Relaxed structures from a DFT study of these cases:
- a C vacancy with added H near the interface of SiO2 on the polar faces of 4H-SiC
- a C vacancy near the interface of SiO2 on the polar faces of 4H-SiC

They can include metastable forms and reference structures, such as a clean host or a free molecule. Learned potentials proposed many of the starting structures, and made any amorphous part.

A periodic cell (C90H9O63Si120, charge -3), relaxed in r2SCAN:
282
Lattice="11.0972 0 0 -0.4268 11.089 0 -0.8096 0.6209 25.9901" pbc="T T T"
C 4.059 4.63 0.493
C 4.93 1.629 0.632
C 3.168 7.619 0.613
C 10.849 0.104 0.746
C 7.96 1.035 0.72
C 1.884 2.375 0.741
C 0.97 5.295 0.715
C 6.156 6.856 0.683
C 8.273 9.021 0.684
C 2.316 10.554 0.741
C 10.013 3.046 0.767
C 7.032 3.884 0.757
C 9.181 6.061 0.798
C 0.18 8.282 0.783
C 5.302 9.81 0.764
Si 3.623 2.891 1.233
Si 2.752 5.847 1.17
Si 6.596 2.17 1.341
Si 5.738 5.123 1.29
Si 7.852 7.315 1.346
Si 4.877 8.08 1.327
Si 1.891 8.812 1.336
Si 7.031 10.315 1.268
Si 1.458 0.655 1.373
Si 0.605 3.572 1.378
Si 8.736 4.313 1.381
Si -0.228 6.579 1.428
Si 9.982 9.492 1.372
Si 4.033 11.036 1.355
Si 9.631 1.358 1.486
C 3.62 2.892 3.144
C 2.75 5.837 3.107
C 1.468 0.661 3.241
C 6.596 2.145 3.214
C 0.618 3.602 3.243
C 8.736 4.352 3.241
C 5.729 5.105 3.176
C 7.875 7.314 3.218
C 4.879 8.064 3.197
C 1.902 8.798 3.211
C 9.998 9.514 3.243
C 7.034 10.306 3.174
C 4.034 11.029 3.221
C 9.604 1.38 3.309
C -0.223 6.566 3.271
Si 5.31 3.38 3.841
Si 2.34 4.119 3.821
Si 4.449 6.334 3.823
Si 1.496 7.065 3.85
Si 6.59 8.565 3.838
Si 6.17 0.424 3.859
Si 3.185 1.172 3.856
Si 0.211 1.889 3.918
Si 8.303 2.627 3.883
Si 10.446 4.837 3.889
Si 7.438 5.588 3.853
Si 9.581 7.798 3.889
Si 3.605 9.297 3.86
Si 0.619 10.02 3.88
Si 8.725 10.746 3.898
C 6.17 0.412 5.732
C 3.185 1.166 5.738
C 8.307 2.629 5.74
C 5.315 3.375 5.721
C 2.345 4.119 5.712
C 7.443 5.591 5.731
C 4.454 6.335 5.711
C 1.493 7.066 5.731
C 6.589 8.561 5.724
C 3.606 9.291 5.731
C 0.205 1.891 5.778
C 10.447 4.845 5.753
C 9.584 7.803 5.759
C 0.622 10.024 5.76
C 8.724 10.751 5.766
Si 1.488 0.665 6.412
Si 9.581 1.395 6.392
Si 6.59 2.136 6.379
Si 3.62 2.881 6.401
Si 0.647 3.622 6.388
Si 8.732 4.354 6.374
Si 5.729 5.101 6.368
Si 2.764 5.832 6.387
Si -0.214 6.572 6.377
Si 7.862 7.322 6.372
Si 4.88 8.06 6.377
Si 1.911 8.791 6.393
Si 10.011 9.53 6.407
Si 7.009 10.279 6.406
Si 4.036 11.019 6.396
C 9.584 1.393 8.246
C 6.607 2.136 8.213
C 0.654 3.622 8.25
C 8.741 4.359 8.232
C 5.728 5.105 8.231
C -0.211 6.578 8.241
C 7.86 7.332 8.235
C 4.027 10.997 8.243
C 1.485 0.666 8.281
C 3.62 2.88 8.262
C 2.763 5.831 8.268
C 4.883 8.055 8.254
C 1.905 8.787 8.266
C 10.009 9.536 8.277
C 7.006 10.286 8.28
Si 6.999 3.852 8.844
Si 9.162 6.11 8.836
Si 7.866 0.94 8.932
Si 10.047 3.107 8.858
Si 4.037 4.58 8.944
Si 1.06 5.337 8.916
Si 6.155 6.822 8.9
Si 3.186 7.555 8.923
Si 0.198 8.299 8.909
Si 8.284 9.056 8.911
Si 5.285 9.789 8.938
Si 2.34 10.518 8.926
Si -0.657 11.273 8.918
Si 4.913 1.63 9.018
Si 1.94 2.397 8.951
C 10.065 3.106 10.711
C 7.013 3.889 10.675
C 9.164 6.127 10.679
C 7.863 0.969 10.812
C 1.948 2.403 10.829
C 4.043 4.571 10.82
C 1.054 5.337 10.817
C 6.154 6.833 10.79
C 3.18 7.548 10.821
C 0.179 8.288 10.791
C 8.274 9.063 10.796
C 5.258 9.794 10.813
C 2.279 10.489 10.793
C -0.675 11.283 10.801
Si 8.732 4.353 11.114
Si 1.487 0.685 11.404
Si 9.557 1.439 11.437
Si 5.758 5.071 11.388
Si 2.784 5.794 11.449
Si -0.257 6.557 11.397
Si 7.868 7.309 11.384
Si 1.893 8.795 11.418
Si 10 9.553 11.39
Si 6.965 10.329 11.416
Si 6.417 2.233 11.483
Si 0.65 3.6 11.45
Si 4.882 8.085 11.452
Si 3.933 11.169 11.522
Si 3.853 2.656 11.557
H 5.715 0.852 11.723
C 8.742 4.341 12.841
C 1.478 0.678 13.279
C 5.813 5.081 13.29
C -0.285 6.537 13.3
C 7.895 7.281 13.285
C 1.867 8.79 13.301
C 10.005 9.564 13.266
C 7.002 10.292 13.317
C 9.584 1.458 13.421
C 0.57 3.626 13.414
C 2.779 5.85 13.364
C 4.906 8.052 13.408
C 6.653 2.198 13.498
C 3.989 10.946 13.5
C 3.575 2.936 13.604
Si 7.637 5.442 13.805
Si 9.591 7.818 13.839
Si 8.351 2.88 13.908
Si 10.204 4.796 13.853
Si 4.544 6.296 13.917
Si 1.424 7.066 13.89
Si 6.644 8.54 13.943
Si 0.612 10.047 13.88
Si 8.71 10.792 13.91
Si 6.146 0.441 13.959
Si 3.172 1.153 13.989
Si 0.22 1.874 13.977
Si 5.347 3.406 13.998
Si 3.548 9.222 14.042
Si 2.258 4.179 14.06
C 8.757 4.445 15.165
H 1.267 7.134 15.341
O 9.528 7.955 15.483
O 0.64 10.198 15.545
O 6.07 0.379 15.608
O 2.927 1.013 15.643
O 4.736 6.185 15.574
O 6.969 8.571 15.596
O 8.718 10.531 15.56
O 0.388 1.651 15.664
O 5.551 3.667 15.654
O 1.92 4.527 15.688
O 3.295 8.899 15.674
Si 8.468 9.018 16.106
Si 1.496 0.539 16.213
H 8.75 4.513 16.25
Si 5.156 4.945 16.532
H 10.37 1.735 17.047
Si 6.196 0.745 17.138
Si 2.364 5.139 17.107
Si 3.054 8.236 17.123
O 2.397 6.754 17.185
O 7.41 1.794 17.342
O 3.849 4.582 17.435
O 6.222 5.345 17.695
O 8.72 8.968 17.692
O 4.86 1.461 17.75
O 4.516 8.175 17.82
O 1.168 11.508 17.835
O 10.002 1.577 17.934
O 6.049 10.429 17.928
O 2.09 9.116 18.101
Si 8.586 2.168 18.369
O 1.475 4.577 18.355
O 8.683 3.788 18.544
O 8.921 6.498 18.721
Si 5.546 9.074 18.654
Si 8.361 8.01 18.928
Si 1.461 10.345 18.933
Si 4.543 2.223 19.138
O 6.754 8.084 19.081
O 2.976 2.592 19.31
Si 5.841 5.061 19.27
O 5.463 3.498 19.43
Si 8.661 5.093 19.495
Si 1.866 3.699 19.659
O 0.055 10.023 19.666
O 8.169 1.458 19.774
H 4.793 5.935 19.791
O 4.814 9.544 20.012
O 0.509 3 20.219
O 7.191 5.247 20.16
O 2.479 10.705 20.177
O 4.967 1.172 20.291
O 9.024 8.61 20.269
O 9.77 4.882 20.655
Si 4.035 10.78 20.669
Si 10.074 9.702 20.815
O 2.42 4.642 20.895
Si 8.66 1.177 21.274
Si -0.541 3.618 21.298
O 9.247 10.999 21.327
O 9.501 2.49 21.74
O 1.043 6.706 21.748
O -0.255 9.027 22.078
O 7.337 0.94 22.202
Si 1.637 5.253 22.179
O 4.492 10.692 22.228
O 0.384 4.237 22.503
Si 0.182 7.641 22.753
Si 5.611 11.533 23.061
O 9.956 6.793 23.192
O 2.517 5.521 23.511
O 5.225 1.586 23.833
O 1.134 7.919 24.038
O 8.834 4.453 24.083
O 4.082 3.699 24.204
O 2.623 1.571 24.347
O 9.774 2.03 24.307
O 5.071 5.987 24.293
O 3.929 8.175 24.253
O 6.667 8.247 24.261
O 2.38 10.108 24.318
O 8.701 10.378 24.316
O 6.155 10.649 24.286
O -0.003 11.232 24.316
Si 9.586 5.872 24.464
Si 3.668 5.176 24.608
Si 4.068 2.207 24.749
Si 5.315 7.508 24.814
Si 2.437 8.556 24.764
Si 7.309 9.671 24.829
Si 1.496 11.312 24.897
Si 9.632 11.621 24.881
Si 8.802 3.117 25.039
O 7.452 2.133 25.306
O -0.096 5.668 25.269
O 8.537 6.757 25.334
H 0.993 3.008 25.637
H 6.255 4.493 25.653
H -0.652 8.857 25.679
H 4.461 10.442 25.663

A periodic cell (C90H9O63Si120, charge -2, net moment 1 μB), relaxed in r2SCAN:
282
Lattice="11.0972 0 0 -0.4268 11.089 0 -0.8096 0.6209 25.9901" pbc="T T T"
C 4.062 4.632 0.496
C 4.932 1.632 0.634
C 3.171 7.622 0.616
C 10.852 0.106 0.748
C 7.963 1.037 0.721
C 1.887 2.378 0.744
C 0.973 5.298 0.717
C 6.159 6.86 0.686
C 8.277 9.024 0.687
C 2.318 10.556 0.744
C 10.016 3.049 0.769
C 7.035 3.887 0.76
C 9.184 6.064 0.8
C 0.184 8.285 0.787
C 5.305 9.812 0.768
Si 3.626 2.894 1.231
Si 2.755 5.85 1.169
Si 6.598 2.172 1.339
Si 5.741 5.126 1.289
Si 7.855 7.318 1.346
Si 4.879 8.082 1.327
Si 1.895 8.815 1.337
Si 7.034 10.317 1.266
Si 1.461 0.658 1.372
Si 0.608 3.575 1.376
Si 8.739 4.316 1.38
Si -0.224 6.582 1.428
Si 9.985 9.495 1.371
Si 4.035 11.039 1.355
Si 9.635 1.36 1.484
C 3.622 2.895 3.147
C 2.753 5.84 3.112
C 1.472 0.664 3.244
C 6.599 2.148 3.217
C 0.622 3.605 3.246
C 8.74 4.356 3.243
C 5.731 5.109 3.179
C 7.878 7.317 3.221
C 4.881 8.068 3.202
C 1.906 8.802 3.217
C 10.002 9.517 3.245
C 7.037 10.308 3.176
C 4.037 11.032 3.225
C 9.608 1.382 3.31
C -0.219 6.57 3.275
Si 5.312 3.384 3.837
Si 2.343 4.123 3.82
Si 4.451 6.338 3.822
Si 1.5 7.069 3.85
Si 6.593 8.568 3.835
Si 6.173 0.426 3.856
Si 3.188 1.175 3.854
Si 0.215 1.892 3.915
Si 8.307 2.631 3.877
Si 10.449 4.841 3.886
Si 7.441 5.591 3.851
Si 9.584 7.801 3.887
Si 3.609 9.302 3.862
Si 0.622 10.023 3.878
Si 8.728 10.748 3.894
C 6.174 0.416 5.734
C 3.188 1.17 5.743
C 8.314 2.633 5.737
C 5.318 3.379 5.723
C 2.348 4.122 5.717
C 7.445 5.593 5.733
C 4.457 6.34 5.716
C 1.497 7.07 5.737
C 6.592 8.563 5.726
C 3.61 9.299 5.741
C 0.209 1.894 5.779
C 10.45 4.848 5.755
C 9.587 7.805 5.761
C 0.624 10.026 5.764
C 8.727 10.753 5.767
Si 1.49 0.667 6.407
Si 9.587 1.397 6.382
Si 6.599 2.14 6.364
Si 3.622 2.885 6.397
Si 0.649 3.625 6.382
Si 8.735 4.358 6.368
Si 5.73 5.105 6.364
Si 2.767 5.836 6.387
Si -0.212 6.575 6.374
Si 7.864 7.325 6.367
Si 4.883 8.065 6.376
Si 1.913 8.796 6.393
Si 10.013 9.531 6.402
Si 7.013 10.28 6.4
Si 4.041 11.028 6.398
C 9.591 1.393 8.242
C 6.623 2.142 8.2
C 8.743 4.363 8.233
C 5.727 5.108 8.235
C -0.209 6.582 8.243
C 7.86 7.332 8.234
C 1.487 0.668 8.284
C 3.621 2.881 8.268
C 0.653 3.625 8.251
C 2.765 5.835 8.277
C 4.885 8.063 8.26
C 1.909 8.795 8.274
C 10.01 9.535 8.278
C 7.009 10.285 8.28
C 4.036 11.017 8.262
Si 7.003 3.855 8.827
Si 9.164 6.114 8.831
Si 7.88 0.934 8.909
Si 1.931 2.398 8.939
Si 10.047 3.108 8.851
Si 4.036 4.581 8.939
Si 1.059 5.341 8.915
Si 6.156 6.826 8.896
Si 3.188 7.559 8.923
Si 0.2 8.302 8.907
Si 8.287 9.052 8.907
Si 5.289 9.798 8.939
Si 2.346 10.527 8.926
Si -0.655 11.269 8.912
Si 4.942 1.663 9.007
C 10.05 3.103 10.708
C 6.993 3.864 10.67
C 9.157 6.122 10.677
C 7.899 0.939 10.802
C 1.894 2.401 10.829
C 4.034 4.544 10.833
C 1.047 5.337 10.82
C 6.147 6.825 10.79
C 3.18 7.546 10.825
C 0.18 8.289 10.793
C 8.272 9.051 10.796
C 5.257 9.809 10.824
C 2.29 10.504 10.802
C -0.674 11.271 10.799
Si 8.725 4.351 11.107
Si 1.469 0.673 11.411
Si 9.58 1.43 11.44
Si 6.551 2.164 11.429
Si 5.75 5.065 11.39
Si -0.263 6.558 11.399
Si 7.863 7.3 11.386
Si 1.892 8.793 11.424
Si 9.996 9.544 11.394
Si 6.977 10.308 11.422
Si 0.616 3.611 11.456
Si 2.772 5.794 11.458
Si 4.879 8.083 11.46
Si 3.679 2.678 11.554
Si 3.93 11.143 11.554
H 5.658 0.927 11.662
C 8.73 4.342 12.834
C 1.467 0.676 13.282
C 5.803 5.077 13.283
C -0.295 6.534 13.303
C 7.887 7.276 13.287
C 1.862 8.79 13.304
C 10 9.56 13.268
C 6.999 10.289 13.321
C 9.575 1.456 13.424
C 6.629 2.195 13.433
C 0.555 3.624 13.417
C 2.771 5.849 13.368
C 4.901 8.052 13.413
C 3.985 10.948 13.499
C 3.556 2.931 13.575
Si 7.625 5.439 13.803
Si 9.583 7.815 13.846
Si 8.34 2.882 13.893
Si 10.189 4.793 13.855
Si 4.538 6.294 13.921
Si 1.414 7.066 13.897
Si 0.604 10.044 13.889
Si 8.707 10.786 13.917
Si 6.145 0.438 13.961
Si 3.158 1.149 14.001
Si 0.21 1.872 13.989
Si 5.335 3.407 13.982
Si 6.64 8.536 13.953
Si 2.239 4.185 14.066
Si 3.54 9.214 14.053
C 8.73 4.429 15.158
H 1.257 7.136 15.347
O 9.521 7.951 15.485
O 0.639 10.2 15.548
O 6.076 0.422 15.599
O 2.921 1.019 15.645
O 5.533 3.642 15.63
O 4.748 6.169 15.569
O 6.967 8.572 15.599
O 8.716 10.529 15.562
O 0.387 1.651 15.667
O 1.917 4.516 15.687
O 3.293 8.902 15.677
Si 8.466 9.017 16.117
Si 1.492 0.538 16.227
H 8.716 4.484 16.244
Si 5.157 4.922 16.527
Si 6.202 0.752 17.144
H 10.368 1.738 17.063
Si 2.364 5.131 17.111
Si 3.054 8.233 17.131
O 2.407 6.745 17.168
O 7.417 1.799 17.344
O 3.848 4.561 17.42
O 6.231 5.313 17.678
O 8.727 8.969 17.697
O 4.863 1.458 17.755
O 4.518 8.174 17.815
O 1.174 11.503 17.841
O 10 1.558 17.945
O 6.054 10.421 17.9
O 2.081 9.108 18.098
Si 8.59 2.167 18.381
O 1.476 4.574 18.355
O 8.7 3.787 18.538
Si 5.552 9.073 18.647
O 8.929 6.497 18.718
Si 8.367 8.007 18.934
Si 1.46 10.335 18.943
Si 4.54 2.219 19.146
O 6.758 8.079 19.067
O 2.973 2.589 19.305
Si 5.849 5.053 19.263
O 5.462 3.494 19.43
Si 8.673 5.091 19.494
Si 1.865 3.696 19.665
O 0.051 10.02 19.666
O 8.161 1.459 19.78
H 4.802 5.937 19.765
O 4.826 9.553 20.001
O 7.198 5.243 20.149
O 0.507 2.998 20.22
O 2.483 10.69 20.18
O 4.961 1.17 20.299
O 9.022 8.61 20.275
O 9.775 4.883 20.656
Si 4.038 10.775 20.674
Si 10.073 9.702 20.821
O 2.422 4.641 20.895
Si 8.658 1.177 21.28
Si -0.54 3.617 21.303
O 9.248 11.001 21.327
O 9.498 2.492 21.741
O 1.048 6.706 21.75
O -0.251 9.029 22.08
O 7.337 0.937 22.207
Si 1.64 5.253 22.181
O 4.499 10.68 22.23
O 0.388 4.236 22.506
Si 0.187 7.642 22.755
Si 5.612 11.527 23.066
O 9.96 6.795 23.194
O 2.521 5.52 23.512
O 5.221 1.58 23.833
O 1.138 7.921 24.04
O 8.835 4.457 24.087
O 4.091 3.701 24.209
O 9.775 2.032 24.309
O 5.075 5.989 24.297
O 3.933 8.178 24.257
O 6.673 8.247 24.264
O 2.385 10.112 24.321
O 8.704 10.379 24.319
O 6.156 10.65 24.294
O 0 11.232 24.319
O 2.621 1.577 24.352
Si 9.59 5.875 24.465
Si 3.673 5.178 24.608
Si 4.069 2.207 24.749
Si 5.319 7.511 24.814
Si 2.44 8.559 24.763
Si 7.313 9.671 24.83
Si 1.498 11.315 24.897
Si 9.635 11.623 24.881
Si 8.804 3.12 25.039
O 7.453 2.136 25.308
O -0.092 5.669 25.272
O 8.544 6.763 25.338
H 0.996 3.01 25.639
H 6.257 4.496 25.656
H -0.646 8.86 25.683
H 4.462 10.444 25.666

A periodic cell (C90H9O63Si120, charge -4, net moment 1 μB), relaxed in r2SCAN:
282
Lattice="11.0972 0 0 -0.4268 11.089 0 -0.8096 0.6209 25.9901" pbc="T T T"
C 4.054 4.646 0.491
C 4.93 1.643 0.634
C 3.165 7.642 0.621
C 7.957 1.059 0.732
C 1.886 2.394 0.741
C 0.969 5.308 0.723
C 6.156 6.872 0.69
C 8.272 9.041 0.694
C 10.845 0.118 0.75
C 10.003 3.07 0.762
C 7.022 3.903 0.769
C 9.176 6.078 0.807
C 0.177 8.3 0.795
C 5.299 9.826 0.775
C 2.31 10.577 0.753
Si 3.624 2.908 1.234
Si 2.755 5.865 1.177
Si 5.726 5.14 1.303
Si 4.877 8.095 1.342
Si 1.887 8.832 1.345
Si 7.029 10.332 1.288
Si 1.444 0.682 1.384
Si 6.586 2.188 1.355
Si 0.597 3.576 1.382
Si 8.728 4.327 1.384
Si -0.231 6.596 1.435
Si 7.847 7.335 1.357
Si 9.976 9.513 1.382
Si 4.031 11.055 1.363
Si 9.64 1.379 1.496
C 2.746 5.852 3.111
C 6.584 2.158 3.225
C 3.609 2.906 3.152
C 0.606 3.617 3.244
C 8.728 4.361 3.249
C 5.722 5.122 3.188
C 7.869 7.326 3.23
C 4.871 8.083 3.213
C 1.899 8.812 3.222
C 7.026 10.314 3.192
C 4.031 11.045 3.231
C 1.463 0.672 3.252
C 9.588 1.396 3.322
C -0.231 6.583 3.277
C 9.993 9.532 3.256
Si 5.303 3.392 3.838
Si 2.322 4.138 3.812
Si 4.441 6.351 3.821
Si 1.49 7.076 3.849
Si 6.582 8.581 3.841
Si 6.168 0.436 3.87
Si 3.176 1.181 3.859
Si 0.199 1.902 3.904
Si 8.288 2.632 3.896
Si 10.44 4.85 3.888
Si 7.433 5.598 3.858
Si 9.576 7.812 3.891
Si 3.601 9.316 3.872
Si 0.616 10.034 3.883
Si 8.712 10.765 3.902
C 3.176 1.175 5.745
C 5.304 3.386 5.725
C 2.328 4.137 5.699
C 7.438 5.599 5.739
C 4.448 6.347 5.719
C 1.486 7.079 5.736
C 6.585 8.567 5.738
C 6.161 0.422 5.754
C 0.194 1.898 5.779
C 8.29 2.635 5.763
C 10.435 4.853 5.758
C 9.578 7.811 5.768
C 3.601 9.307 5.754
C 0.614 10.03 5.769
C 8.717 10.757 5.779
Si 1.479 0.673 6.408
Si 9.571 1.401 6.397
Si 6.571 2.145 6.402
Si 3.598 2.904 6.377
Si 0.636 3.631 6.378
Si 8.723 4.361 6.38
Si 5.723 5.109 6.365
Si 2.755 5.844 6.38
Si -0.221 6.579 6.376
Si 7.858 7.329 6.375
Si 4.877 8.071 6.384
Si 1.904 8.801 6.398
Si 10.005 9.536 6.41
Si 7.004 10.286 6.414
Si 4.027 11.038 6.418
C 3.581 2.919 8.212
C 0.637 3.631 8.246
C 8.733 4.363 8.245
C 5.727 5.115 8.233
C -0.215 6.583 8.246
C 7.86 7.335 8.245
C 1.476 0.671 8.281
C 9.571 1.394 8.262
C 6.57 2.145 8.256
C 2.754 5.85 8.265
C 4.884 8.07 8.271
C 1.902 8.797 8.278
C 10.007 9.538 8.288
C 7.003 10.29 8.297
C 4.019 11.032 8.286
Si 9.162 6.111 8.84
Si 7.85 0.941 8.95
Si 1.923 2.407 8.927
Si 10.041 3.109 8.86
Si 6.991 3.856 8.853
Si 4.027 4.599 8.918
Si 1.058 5.341 8.911
Si 6.157 6.827 8.903
Si 3.186 7.564 8.926
Si 0.199 8.3 8.912
Si 8.287 9.055 8.918
Si 2.335 10.528 8.933
Si -0.66 11.274 8.921
Si 5.286 9.808 8.956
Si 4.834 1.703 9.067
H 5.58 1.005 10.507
C 10.076 3.092 10.717
C 7.026 3.862 10.689
C 9.177 6.113 10.688
C 1.945 2.391 10.811
C 4.056 4.581 10.799
C 1.066 5.328 10.817
C 6.174 6.815 10.797
C 3.195 7.543 10.829
C 0.196 8.277 10.799
C 8.297 9.043 10.808
C 2.309 10.482 10.807
C -0.652 11.266 10.809
C 7.898 0.937 10.855
C 5.296 9.767 10.853
Si 8.746 4.338 11.116
Si 3.936 2.579 11.29
Si 1.508 0.678 11.401
Si 0.666 3.586 11.444
Si 5.766 5.055 11.381
Si 2.801 5.784 11.442
Si -0.241 6.544 11.398
Si 7.886 7.29 11.391
Si 1.911 8.786 11.421
Si 10.021 9.538 11.396
Si 7.005 10.295 11.441
Si 9.592 1.421 11.451
Si 6.461 2.171 11.459
Si 4.904 8.057 11.465
Si 4 11.132 11.492
C 8.762 4.32 12.844
C 1.505 0.661 13.282
C 5.831 5.054 13.287
C -0.264 6.518 13.306
C 7.916 7.258 13.296
C 1.892 8.773 13.306
C 10.029 9.543 13.275
C 7.033 10.265 13.344
C 9.612 1.438 13.438
C 0.595 3.607 13.414
C 2.802 5.828 13.361
C 4.93 8.028 13.422
C 6.661 2.158 13.467
C 4.032 10.94 13.471
C 3.614 2.897 13.602
Si 7.653 5.416 13.806
Si 9.615 7.797 13.846
Si 8.369 2.854 13.899
Si 10.227 4.772 13.856
Si 4.565 6.269 13.917
Si 1.449 7.044 13.891
Si 0.637 10.03 13.881
Si 8.741 10.771 13.924
Si 6.175 0.415 13.975
Si 3.204 1.144 13.985
Si 0.252 1.858 13.983
Si 5.356 3.375 13.988
Si 2.3 4.142 14.037
Si 6.669 8.513 13.959
Si 3.575 9.207 14.035
C 8.77 4.416 15.166
H 1.292 7.115 15.343
O 9.553 7.933 15.492
O 0.655 10.176 15.548
O 2.968 0.956 15.638
O 5.6 3.636 15.644
O 4.765 6.153 15.575
O 6.995 8.547 15.614
O 8.747 10.511 15.575
O 5.658 11.455 15.617
O 0.43 1.636 15.672
O 1.965 4.497 15.673
O 3.322 8.892 15.673
Si 8.495 8.997 16.116
Si 1.529 0.512 16.212
H 8.758 4.476 16.252
Si 5.191 4.908 16.524
Si 6.216 0.736 17.147
H 10.398 1.717 17.052
Si 2.401 5.11 17.091
Si 3.08 8.218 17.117
O 2.441 6.727 17.175
O 7.434 1.781 17.342
O 3.883 4.543 17.427
O 6.25 5.313 17.693
O 8.748 8.951 17.702
O 4.88 1.455 17.753
O 4.542 8.167 17.816
O 1.201 11.483 17.834
O 10.023 1.561 17.937
O 6.07 10.421 17.937
O 2.105 9.085 18.099
O 1.504 4.56 18.339
Si 8.607 2.153 18.374
O 8.704 3.773 18.547
O 8.938 6.481 18.723
Si 5.567 9.062 18.657
Si 8.383 7.994 18.936
Si 1.48 10.317 18.934
Si 4.556 2.209 19.145
O 6.775 8.071 19.081
O 2.991 2.583 19.316
Si 5.86 5.042 19.268
O 5.481 3.481 19.44
Si 8.679 5.077 19.5
Si 1.881 3.695 19.657
O 0.068 10.006 19.66
O 8.181 1.443 19.774
H 4.811 5.92 19.776
O 4.832 9.527 20.013
O 0.521 2.997 20.21
O 7.208 5.233 20.16
O 2.497 10.675 20.177
O 4.976 1.151 20.29
O 9.045 8.591 20.276
O 9.786 4.871 20.658
Si 4.051 10.759 20.678
Si 10.092 9.69 20.82
O 2.428 4.646 20.887
Si 8.667 1.164 21.279
Si -0.524 3.606 21.302
O 9.256 10.986 21.316
O 9.517 2.475 21.73
O 1.043 6.697 21.75
O -0.23 9.026 22.077
O 7.339 0.934 22.196
Si 1.649 5.251 22.182
O 4.511 10.675 22.23
O 0.405 4.222 22.5
Si 0.195 7.639 22.766
Si 5.613 11.538 23.073
O 9.959 6.806 23.196
O 2.53 5.518 23.505
O 5.205 1.593 23.809
O 1.154 7.921 24.037
O 8.845 4.467 24.067
O 4.104 3.713 24.204
O 2.618 1.593 24.347
O 9.747 2.039 24.307
O 5.068 6.012 24.289
O 3.932 8.206 24.261
O 6.663 8.27 24.262
O 2.365 10.129 24.316
O 8.697 10.392 24.311
O 6.157 10.671 24.302
O -0.008 11.259 24.321
Si 9.583 5.885 24.474
Si 3.676 5.186 24.62
Si 4.066 2.22 24.756
Si 5.314 7.529 24.827
Si 2.439 8.581 24.78
Si 7.311 9.687 24.845
Si 1.49 11.336 24.912
Si 9.624 11.637 24.894
Si 8.783 3.138 25.043
O 7.425 2.17 25.304
O -0.096 5.689 25.27
O 8.532 6.771 25.338
H 0.996 3.026 25.636
H 6.247 4.507 25.665
H -0.656 8.879 25.69
H 4.457 10.46 25.674
